DFT results

According to rev-vdW-DF2//r²SCAN+rVV10, the reaction RuCpEt(CO)2 → Ru(C5H5)Et(CO)* + CO* (RuCpEt(CO)2 = dicarbonyl(cyclopentadienyl)(ethyl)ruthenium) at a full inhibitor layer of acetylacetone (enol) (bound by Hacac → C5H7O2* + ½ H2; 3.4 per nm²), less one molecule per cell, on bare TiN(100) (1.78 nm² cell) (remark: not checked against measurements; an unconfirmed saddle) has an apparent activation energy relative to the separated reactants of 1.81 eV and a change in transition-state energy on inhibition, inhibited minus uninhibited, most favourable site on each surface of 2.01 eV. According to optB88-vdW//r²SCAN+rVV10, the reaction Hf(NEtMe)4 → C12H31HfN4* + H* (by C-H scission; Hf(NEtMe)4 = tetrakis(ethylmethylamido)hafnium) at a full inhibitor layer of aniline (bound by aniline → C6H6N* + ½ H2; 2.7 per nm²), less one molecule per cell, on pristine W(110) (supercell area of 1.48 nm²) (remark: not checked against measurements; an unconfirmed saddle) has an apparent activation energy relative to the separated reactants of -0.74 eV, an activation energy from the adsorbed state of 0.66 eV and a change in transition-state energy on inhibition, inhibited minus uninhibited, most favourable site on each surface of 1.98 eV. At the r²SCAN+rVV10 level, the reaction Cu(hfac)2 → Cu(hfac)* + hfac* (Cu(hfac)2 = bis(hexafluoroacetylacetonato)copper) at a full inhibitor layer of (dimethylamino)trimethylsilane (bound by SiMe3(NMe2) → SiC5H14N* + ½ H2; 1.9 per nm²), less one molecule per cell, on bare Ru(0001) (1.57 nm² cell) (remark: not checked against measurements; from a constrained structure, not a true saddle) shows an apparent activation energy relative to the separated reactants of -4.33 eV and a change in transition-state energy on inhibition, inhibited minus uninhibited, most favourable site on each surface of 0.19 eV. At the ωB97M-V//r²SCAN+rVV10 level, the reaction Ru(tmm)(CO)3 → Ru(tmm)(CO)2* + CO (Ru(tmm)(CO)3 = tricarbonyl(trimethylenemethane)ruthenium) at a full inhibitor layer of aniline (bound by aniline → aniline*; 3.3 per nm²) on a-HfO$_2$ surface covered with fluorine at 6.7 atoms/nm² (supercell area of 1.19 nm²) (remark: not checked against measurements; from a constrained structure, not a true saddle; one patch of a glass that a learned potential made; the slab has a lower form) shows an apparent activation energy relative to the separated reactants of 1.63 eV, an activation energy from the adsorbed state of 2.32 eV and a change in transition-state energy on inhibition, inhibited minus uninhibited, most favourable site on each surface of 0.89 eV. According to r²SCAN+rVV10, the reaction O-H* + Mo(MeCp)(CO)2(NO) → O-Mo(CO)2(NO)* + MeCpH (Mo(MeCp)(CO)2(NO) = dicarbonyl(methylcyclopentadienyl)(nitrosyl)molybdenum) at a full inhibitor layer of acetic acid (bound by AcOH + OH* → C2H3O2* + H2O; 3.4 per nm²), less one molecule per cell, on amorphous SiO$_2$ with 4.1 OH/nm² (supercell area of 1.45 nm²) (remark: not checked against measurements; a higher saddle may lie on the way; an unconfirmed saddle; one patch of a glass that a learned potential made; the slab has a lower form) has an apparent activation energy relative to the separated reactants of 0.86 eV, an activation energy from the adsorbed state of 1.64 eV and a change in transition-state energy on inhibition, inhibited minus uninhibited, most favourable site on each surface of 0.24 eV. At the rev-vdW-DF2//r²SCAN+rVV10 level, the reaction RuO4 → RuO3* + O* at a full inhibitor layer of butyl(dimethylamino)dimethylsilane (bound by SiMe2(nBu)(NMe2) → SiC8H20N* + ½ H2; 1.3 per nm²), less one molecule per cell, on pristine Cu(111) (supercell area of 1.48 nm²) (remark: not checked against measurements) shows an apparent activation energy relative to the separated reactants of -2.05 eV, an activation energy from the adsorbed state of 0.75 eV, a change in transition-state energy on inhibition, inhibited minus uninhibited, most favourable site on each surface of -0.26 eV and a reaction energy from the separated reactants to the adsorbed products of -2.41 eV.